First-principles data

Crystal; Case; Method; Remark; Core-level Si 2p binding-energy shift (relative to the same atom without the defect) [eV]; Initial-state part of the Si 2p shift (relative to the same atom without the defect) [eV]; Final-state (screening) part of the Si 2p shift (relative to the same atom without the defect) [eV]
SiO2-covered Si(001) (model #3); "Si atom (bonded to 2 O at 1.64 to 1.92 Å and 2 Si at 2.35 to 2.38 Å; 4.1 Å from the defect's centre; 0.9 Å into the Si from the interface) at a Si vacancy (charge 0; 0.6 Å into the Si from the interface) in a stack"; PBEsol ΔSCF on HSE06 geometries; "atoms' shifts narrowly missed their lab check; one small model of the interface; includes a wider rearrangement of the stack; atoms move off their sites; the frozen core made Si's shifts 12% too large in test molecules"; 0.21; 0.44; -0.23